First-principles data

When Ru(Al) in alpha-Al₂O₃ (charge +2, spin 3/2, about C3 symmetry, nucleus: Al with 6 O at 1.80 to 2.08 Å, 2.74 Å from the atom with the most spin) is calculated with HSE (remark: the isotropic part lacks core polarization), the ²⁷Al isotropic hyperfine coupling constant is 0.52 MHz and the ²⁷Al anisotropic hyperfine constant b (A∥ = a + 2b) is 0.83 MHz.

When the O(N)–Ti(Al) center in wurtzite AlN (P6₃mc) (charge 0, spin 1, about Cs symmetry, nucleus: Al with 3 N at 1.85 to 1.88 Å and 1 O at 1.86 Å, 3.18 Å from the atom with the most spin, mean of 2 alike) is calculated with HSE (remark: the isotropic part lacks core polarization), the ²⁷Al isotropic hyperfine coupling constant is 2.87 MHz and the ²⁷Al anisotropic hyperfine constant b (A∥ = a + 2b) is 0.47 MHz.

We ran r2SCAN on HSE06 geometries on Al on Hf's site next to a vacancy of O in HfO2 (Pca21) (charge +2, spin 1/2, on the O site with 4 Hf at a mean 2.18 Å, about C1 symmetry, nucleus: Al with 6 O at 1.92 to 1.96 Å, part of the defect, 1.93 Å from the atom with the most spin) (remark: the electron may be partly the host's own; the isotropic part lacks core polarization) and found that its ²⁷Al isotropic hyperfine coupling constant is -24.8 MHz and its ²⁷Al anisotropic hyperfine constant b (A∥ = a + 2b) is 0.76 MHz.

When the Al(C)–N(C) center in C (Fd-3m) (charge +1, spin 1/2, about Cs symmetry, nucleus: Al with 1 N at 1.76 Å and 3 C at 1.76 to 1.80 Å, part of the defect, 1.79 Å from the atom with the most spin) is calculated with PBEsol on HSE06 geometries (remark: probably depends on the cell's size; the isotropic part lacks core polarization), the ²⁷Al isotropic hyperfine coupling constant is -10.9 MHz and the ²⁷Al anisotropic hyperfine constant b (A∥ = a + 2b) is 16.1 MHz.

When Al on Sn's site next to Nb on Sn's site in rutile SnO2 (P42/mnm) (charge +1, spin 1/2, about Cs symmetry, nucleus: Al with 6 O at 1.90 to 2.17 Å, part of the defect, 2.03 Å from the atom with the most spin) is calculated with r2SCAN on HSE06 geometries (remark: the isotropic part lacks core polarization), the ²⁷Al isotropic hyperfine coupling constant is -17.2 MHz and the ²⁷Al anisotropic hyperfine constant b (A∥ = a + 2b) is 0.67 MHz.

When Al on Si's site next to Al on Si's site in ZrSiO4 (I41/amd) (charge -1, spin 1/2, about Cs symmetry, nucleus: Al with 4 O at 1.70 to 1.81 Å, part of the defect, 1.81 Å from the atom with the most spin) is calculated with PBEsol on HSE06 geometries (remark: this charge is never the stable one; the isotropic part lacks core polarization), the ²⁷Al isotropic hyperfine coupling constant is -17.1 MHz and the ²⁷Al anisotropic hyperfine constant b (A∥ = a + 2b) is 0.75 MHz.